| crystal | space group | functional | result | observed |
|---|---|---|---|---|
| Be2TeS | I-42d | Boltzmann equation in r²SCAN | fraction of the phonon thermal conductivity carried by interband tunneling at 300 K (r2SCAN BTE) 0.46 %; max-to-min anisotropy ratio of the phonon thermal conductivity at 300 K from r²SCAN BTE calculations 1.13; minimum over directions of the lattice thermal conductivity κl at 300 K from r2SCAN Boltzmann transport 30.74 W/(m·K); mean relative phonon linewidth at 300 K (BTE, r2SCAN) 0.42 %; r2SCAN direction-averaged lattice thermal conductivity κL at 300 K 32.0 W/(m·K) | - |
| CuAu-I ordered InGaAs2 | P-4m2 | Boltzmann equation in r²SCAN+rVV10 | fraction of the phonon thermal conductivity carried by interband tunneling at 300 K (r2SCAN BTE) 0.00 %; max-to-min anisotropy ratio of the phonon thermal conductivity at 300 K from r²SCAN BTE calculations 1.14; minimum over directions of the lattice thermal conductivity κl at 300 K from r2SCAN Boltzmann transport 19.13 W/(m·K); mean relative phonon linewidth at 300 K (BTE, r2SCAN) 0.80 %; orientation-averaged phonon thermal conductivity at 300 K from r²SCAN Boltzmann transport calculations 20.91 W/(m·K) | In0.5Ga0.5As (alloy, F-43m): thermal conductivity = 0.05 W/(cm K) (polycrystal, lattice part, minimum of the alloy series) |
| Ca2AlPN4 | P21/m | Boltzmann equation in r²SCAN | fraction of the phonon thermal conductivity carried by interband tunneling at 300 K (r2SCAN BTE) 3.05 %; max-to-min anisotropy ratio of the phonon thermal conductivity at 300 K from r²SCAN BTE calculations 1.60; minimum over directions of the lattice thermal conductivity κl at 300 K from r2SCAN Boltzmann transport 10.41 W/(m·K); mean relative phonon linewidth at 300 K (BTE, r2SCAN) 1.06 %; orientation-averaged phonon thermal conductivity at 300 K from r²SCAN Boltzmann transport calculations 14.20 W/(m·K); direction-averaged κL (r2SCAN, 300 K, 20 nm grains) 5.93 W/(m·K) | - |
| BaMn2Sb2 | I4/mmm | Boltzmann equation in r²SCAN | fraction of the phonon thermal conductivity carried by interband tunneling at 300 K (r2SCAN BTE) 2.34 %; mean relative phonon linewidth at 300 K (BTE, r2SCAN) 1.50 % | - |
| CaAl2O4 | P21/m | Boltzmann equation in r²SCAN | fraction of the phonon thermal conductivity carried by interband tunneling at 300 K (r2SCAN BTE) 3.25 %; max-to-min anisotropy ratio of the phonon thermal conductivity at 300 K from r²SCAN BTE calculations 1.78; minimum over directions of the r2SCAN lattice thermal conductivity (LTC) at 300 K 12.1 W/(m·K); mean relative phonon linewidth at 300 K (BTE, r2SCAN) 1.06 %; orientation-averaged phonon thermal conductivity at 300 K from r²SCAN Boltzmann transport calculations 16.67 W/(m·K) | - |
| Ba2InSbO6 | Fm-3m | Boltzmann equation in r²SCAN | fraction of the phonon thermal conductivity carried by interband tunneling at 300 K (r2SCAN BTE) 7.05 %; max-to-min anisotropy ratio of the phonon thermal conductivity at 300 K from r²SCAN BTE calculations 1.00; minimum over directions of the lattice thermal conductivity κl at 300 K from r2SCAN Boltzmann transport 5.27 W/(m·K); mean relative phonon linewidth at 300 K (BTE, r2SCAN) 2.58 %; r2SCAN direction-averaged lattice thermal conductivity κL at 300 K 5.27 W/(m·K) | - |
| LuInO3 | P63cm | Boltzmann equation in r²SCAN | fraction of the phonon thermal conductivity carried by interband tunneling at 300 K (r2SCAN BTE) 5.05 %; ratio of the largest to the smallest principal lattice thermal conductivity at 300 K calculated with r2SCAN 1.21; minimum over directions of the r2SCAN lattice thermal conductivity (LTC) at 300 K 8.84 W/(m·K); r2SCAN average phonon linewidth-to-frequency ratio at 300 K 2.1 %; orientation-averaged phonon thermal conductivity at 300 K from r²SCAN Boltzmann transport calculations 9.46 W/(m·K) | - |
| CuHg2AlS4 | I-4 | Boltzmann equation in r²SCAN | fraction of the phonon thermal conductivity carried by interband tunneling at 300 K (r2SCAN BTE) 13.32 %; max-to-min anisotropy ratio of the phonon thermal conductivity at 300 K from r²SCAN BTE calculations 1.04; minimum over directions of the lattice thermal conductivity κl at 300 K from r2SCAN Boltzmann transport 0.87 W/(m·K); mean relative phonon linewidth at 300 K (BTE, r2SCAN) 4.64 %; orientation-averaged phonon thermal conductivity at 300 K from r²SCAN Boltzmann transport calculations 0.88 W/(m·K) | - |
| BiNbO4 | P-1 | Boltzmann equation in r²SCAN | fraction of the phonon thermal conductivity carried by interband tunneling at 300 K (r2SCAN BTE) 32.81 %; max-to-min anisotropy ratio of the phonon thermal conductivity at 300 K from r²SCAN BTE calculations 1.23; minimum over directions of the lattice thermal conductivity κl at 300 K from r2SCAN Boltzmann transport 1.68 W/(m·K); mean relative phonon linewidth at 300 K (BTE, r2SCAN) 4.24 %; r2SCAN direction-averaged lattice thermal conductivity κL at 300 K 1.87 W/(m·K) | - |
| Cu2ZnSiTe3S | Cm | Boltzmann equation in r²SCAN | fraction of the phonon thermal conductivity carried by interband tunneling at 300 K (r2SCAN BTE) 1.18 %; max-to-min anisotropy ratio of the phonon thermal conductivity at 300 K from r²SCAN BTE calculations 1.18; minimum over directions of the lattice thermal conductivity κl at 300 K from r2SCAN Boltzmann transport 5.47 W/(m·K); mean relative phonon linewidth at 300 K (BTE, r2SCAN) 1.73 %; orientation-averaged phonon thermal conductivity at 300 K from r²SCAN Boltzmann transport calculations 5.98 W/(m·K) | - |
| BeCdGe2P4 | I-4 | Boltzmann equation in r²SCAN | fraction of the phonon thermal conductivity carried by interband tunneling at 300 K (r2SCAN BTE) 0.28 %; max-to-min anisotropy ratio of the phonon thermal conductivity at 300 K from r²SCAN BTE calculations 1.21; minimum over directions of the lattice thermal conductivity κl at 300 K from r2SCAN Boltzmann transport 17.60 W/(m·K); mean relative phonon linewidth at 300 K (BTE, r2SCAN) 0.47 %; orientation-averaged phonon thermal conductivity at 300 K from r²SCAN Boltzmann transport calculations 20.09 W/(m·K) | - |
| TlMn2S4 | P2/m | Boltzmann equation in r²SCAN | fraction of the phonon thermal conductivity carried by interband tunneling at 300 K (r2SCAN BTE) 16.65 %; mean relative phonon linewidth at 300 K (BTE, r2SCAN) 6.44 % | - |
| La2(CN2)3 | C2/m | Boltzmann equation in r²SCAN | fraction of the phonon thermal conductivity carried by interband tunneling at 300 K (r2SCAN BTE) 4.60 %; ratio of the largest to the smallest principal lattice thermal conductivity at 300 K calculated with r2SCAN 2.24; minimum over directions of the r2SCAN lattice thermal conductivity (LTC) at 300 K 3.42 W/(m·K); r2SCAN average phonon linewidth-to-frequency ratio at 300 K 3.0 %; orientation-averaged phonon thermal conductivity at 300 K from r²SCAN Boltzmann transport calculations 5.15 W/(m·K) | - |
| Cu2Al2TeSe3 | C2 | Boltzmann equation in r²SCAN | fraction of the phonon thermal conductivity carried by interband tunneling at 300 K (r2SCAN BTE) 1.63 %; max-to-min anisotropy ratio of the phonon thermal conductivity at 300 K from r²SCAN BTE calculations 1.13; minimum over directions of the lattice thermal conductivity κl at 300 K from r2SCAN Boltzmann transport 5.40 W/(m·K); mean relative phonon linewidth at 300 K (BTE, r2SCAN) 1.80 %; orientation-averaged phonon thermal conductivity at 300 K from r²SCAN Boltzmann transport calculations 5.71 W/(m·K) | - |
| CuIn2PSe2 | I-4m2 | Boltzmann equation in r²SCAN+rVV10 | fraction of the phonon thermal conductivity carried by interband tunneling at 300 K (r2SCAN BTE) 0.95 %; max-to-min anisotropy ratio of the phonon thermal conductivity at 300 K from r²SCAN BTE calculations 1.35; minimum over directions of the lattice thermal conductivity κl at 300 K from r2SCAN Boltzmann transport 7.69 W/(m·K); mean relative phonon linewidth at 300 K (BTE, r2SCAN) 2.78 %; mean phonon thermal conductivity κph at 300 K calculated using r2SCAN with van der Waals corrections 9.46 W/(m·K) | - |
| Zn2AsI | I-42d | Boltzmann equation in r²SCAN | fraction of the phonon thermal conductivity carried by interband tunneling at 300 K (r2SCAN BTE) 20.36 %; max-to-min anisotropy ratio of the phonon thermal conductivity at 300 K from r²SCAN BTE calculations 1.18; minimum over directions of the lattice thermal conductivity κl at 300 K from r2SCAN Boltzmann transport 0.83 W/(m·K); mean relative phonon linewidth at 300 K (BTE, r2SCAN) 5.78 %; orientation-averaged phonon thermal conductivity at 300 K from r²SCAN Boltzmann transport calculations 0.88 W/(m·K) | - |
| CdAuO2 | P-1 | Boltzmann equation in r²SCAN | fraction of the phonon thermal conductivity carried by interband tunneling at 300 K (r2SCAN BTE) 1.77 %; max-to-min anisotropy ratio of the phonon thermal conductivity at 300 K from r²SCAN BTE calculations 2.19; minimum over directions of the lattice thermal conductivity κl at 300 K from r2SCAN Boltzmann transport 5.46 W/(m·K); mean relative phonon linewidth at 300 K (BTE, r2SCAN) 1.61 %; orientation-averaged phonon thermal conductivity at 300 K from r²SCAN Boltzmann transport calculations 8.22 W/(m·K); direction-averaged κL (r2SCAN, 300 K, 20 nm grains) 3.19 W/(m·K) | - |
| chalcopyrite CuBSe2 | I-42d | Boltzmann equation in r²SCAN | fraction of the phonon thermal conductivity carried by interband tunneling at 300 K (r2SCAN BTE) 2.64 %; max-to-min anisotropy ratio of the phonon thermal conductivity at 300 K from r²SCAN BTE calculations 1.15; minimum over directions of the lattice thermal conductivity κl at 300 K from r2SCAN Boltzmann transport 6.92 W/(m·K); mean relative phonon linewidth at 300 K (BTE, r2SCAN) 1.38 %; orientation-averaged phonon thermal conductivity at 300 K from r²SCAN Boltzmann transport calculations 7.27 W/(m·K) | - |
| Rb2W2O7 | P21/c | Boltzmann equation in r²SCAN | fraction of the phonon thermal conductivity carried by interband tunneling at 300 K (r2SCAN BTE) 12.86 %; max-to-min anisotropy ratio of the phonon thermal conductivity at 300 K from r²SCAN BTE calculations 5.74; minimum over directions of the lattice thermal conductivity κl at 300 K from r2SCAN Boltzmann transport 0.67 W/(m·K); mean relative phonon linewidth at 300 K (BTE, r2SCAN) 3.11 %; orientation-averaged phonon thermal conductivity at 300 K from r²SCAN Boltzmann transport calculations 2.30 W/(m·K); direction-averaged κL (r2SCAN, 300 K, 20 nm grains) 1.69 W/(m·K) | - |
| Au2SnF8 | P-1 | Boltzmann equation in r²SCAN+rVV10 | fraction of the phonon thermal conductivity carried by interband tunneling at 300 K (r2SCAN BTE) 12.57 %; max-to-min anisotropy ratio of the phonon thermal conductivity at 300 K from r²SCAN BTE calculations 2.55; minimum over directions of the lattice thermal conductivity κl at 300 K from r2SCAN Boltzmann transport 0.86 W/(m·K); mean relative phonon linewidth at 300 K (BTE, r2SCAN) 3.58 %; mean phonon thermal conductivity κph at 300 K calculated using r2SCAN with van der Waals corrections 1.68 W/(m·K) | - |
| Ag2MgGeS4 | I-4 | Boltzmann equation in r²SCAN | fraction of the phonon thermal conductivity carried by interband tunneling at 300 K (r2SCAN BTE) 21.96 %; ratio of the largest to the smallest principal lattice thermal conductivity at 300 K calculated with r2SCAN 1.16; minimum over directions of the r2SCAN lattice thermal conductivity (LTC) at 300 K 0.61 W/(m·K); r2SCAN average phonon linewidth-to-frequency ratio at 300 K 5.1 %; orientation-averaged phonon thermal conductivity at 300 K from r²SCAN Boltzmann transport calculations 0.68 W/(m·K) | - |
| SrPd3O6 | Cmmm | Boltzmann equation in r²SCAN | fraction of the phonon thermal conductivity carried by interband tunneling at 300 K (r2SCAN BTE) 0.51 %; r2SCAN average phonon linewidth-to-frequency ratio at 300 K 0.6 % | - |
| LiAlSe2 | Pna21 | Boltzmann equation in r²SCAN | fraction of the phonon thermal conductivity carried by interband tunneling at 300 K (r2SCAN BTE) 1.17 %; max-to-min anisotropy ratio of the phonon thermal conductivity at 300 K from r²SCAN BTE calculations 1.14; minimum over directions of the lattice thermal conductivity κl at 300 K from r2SCAN Boltzmann transport 8.59 W/(m·K); mean relative phonon linewidth at 300 K (BTE, r2SCAN) 1.25 %; r2SCAN direction-averaged lattice thermal conductivity κL at 300 K 9.06 W/(m·K) | - |
| Ca2AsI | R-3m | Boltzmann equation in r²SCAN | fraction of the phonon thermal conductivity carried by interband tunneling at 300 K (r2SCAN BTE) 3.35 %; max-to-min anisotropy ratio of the phonon thermal conductivity at 300 K from r²SCAN BTE calculations 1.97; minimum over directions of the lattice thermal conductivity κl at 300 K from r2SCAN Boltzmann transport 1.30 W/(m·K); mean relative phonon linewidth at 300 K (BTE, r2SCAN) 2.14 %; orientation-averaged phonon thermal conductivity at 300 K from r²SCAN Boltzmann transport calculations 2.15 W/(m·K) | - |
| zircon-type YAsO4 | I41/amd | Boltzmann equation in r²SCAN | fraction of the phonon thermal conductivity carried by interband tunneling at 300 K (r2SCAN BTE) 3.33 %; max-to-min anisotropy ratio of the phonon thermal conductivity at 300 K from r²SCAN BTE calculations 1.62; minimum over directions of the lattice thermal conductivity κl at 300 K from r2SCAN Boltzmann transport 11.10 W/(m·K); mean relative phonon linewidth at 300 K (BTE, r2SCAN) 1.23 %; orientation-averaged phonon thermal conductivity at 300 K from r²SCAN Boltzmann transport calculations 13.39 W/(m·K); direction-averaged κL (r2SCAN, 300 K, 20 nm grains) 5.43 W/(m·K) | - |
| Sr2Hf7O16 | R-3 | Boltzmann equation in r²SCAN | fraction of the phonon thermal conductivity carried by interband tunneling at 300 K (r2SCAN BTE) 11.09 %; max-to-min anisotropy ratio of the phonon thermal conductivity at 300 K from r²SCAN BTE calculations 1.23; minimum over directions of the r2SCAN lattice thermal conductivity (LTC) at 300 K 5.39 W/(m·K); mean relative phonon linewidth at 300 K (BTE, r2SCAN) 2.36 %; orientation-averaged phonon thermal conductivity at 300 K from r²SCAN Boltzmann transport calculations 5.80 W/(m·K) | - |
| Ga2GeSe | I-42d | Boltzmann equation in r²SCAN | fraction of the phonon thermal conductivity carried by interband tunneling at 300 K (r2SCAN BTE) 1.89 %; max-to-min anisotropy ratio of the phonon thermal conductivity at 300 K from r²SCAN BTE calculations 1.03; minimum over directions of the lattice thermal conductivity κl at 300 K from r2SCAN Boltzmann transport 9.62 W/(m·K); r2SCAN average phonon linewidth-to-frequency ratio at 300 K 1.2 %; r2SCAN direction-averaged lattice thermal conductivity κL at 300 K 9.82 W/(m·K) | - |
| olivine-type Mn2SiS4 | Pnma | Boltzmann equation in r²SCAN | fraction of the phonon thermal conductivity carried by interband tunneling at 300 K (r2SCAN BTE) 11.72 %; mean relative phonon linewidth at 300 K (BTE, r2SCAN) 2.82 % | - |
| In6S7 | P21/m | Boltzmann equation in r²SCAN | fraction of the phonon thermal conductivity carried by interband tunneling at 300 K (r2SCAN BTE) 41.16 %; ratio of the largest to the smallest principal lattice thermal conductivity at 300 K calculated with r2SCAN 2.32; minimum over directions of the r2SCAN lattice thermal conductivity (LTC) at 300 K 0.44 W/(m·K); r2SCAN average phonon linewidth-to-frequency ratio at 300 K 6.0 %; orientation-averaged phonon thermal conductivity at 300 K from r²SCAN Boltzmann transport calculations 0.68 W/(m·K) | - |
| Ba8In8O19 | Cm | Boltzmann equation in r²SCAN | fraction of the phonon thermal conductivity carried by interband tunneling at 300 K (r2SCAN BTE) 25.68 %; ratio of the largest to the smallest principal lattice thermal conductivity at 300 K calculated with r2SCAN 1.28; minimum over directions of the r2SCAN lattice thermal conductivity (LTC) at 300 K 1.70 W/(m·K); r2SCAN average phonon linewidth-to-frequency ratio at 300 K 4.1 %; orientation-averaged phonon thermal conductivity at 300 K from r²SCAN Boltzmann transport calculations 1.91 W/(m·K) | - |
| chalcopyrite LiAlTe2 | - | Boltzmann equation in r²SCAN | fraction of the phonon thermal conductivity carried by interband tunneling at 300 K (r2SCAN BTE) 1.32 %; max-to-min anisotropy ratio of the phonon thermal conductivity at 300 K from r²SCAN BTE calculations 1.35; minimum over directions of the lattice thermal conductivity κl at 300 K from r2SCAN Boltzmann transport 6.39 W/(m·K); mean relative phonon linewidth at 300 K (BTE, r2SCAN) 1.11 %; r2SCAN direction-averaged lattice thermal conductivity κL at 300 K 7.1 W/(m·K) | - |
| Al4CO4 | Cmc21 | Boltzmann equation in r²SCAN | fraction of the phonon thermal conductivity carried by interband tunneling at 300 K (r2SCAN BTE) 0.55 %; max-to-min anisotropy ratio of the phonon thermal conductivity at 300 K from r²SCAN BTE calculations 1.61; minimum over directions of the lattice thermal conductivity κl at 300 K from r2SCAN Boltzmann transport 37.10 W/(m·K); r2SCAN average phonon linewidth-to-frequency ratio at 300 K 0.4 %; r2SCAN direction-averaged lattice thermal conductivity κL at 300 K 47.73 W/(m·K) | - |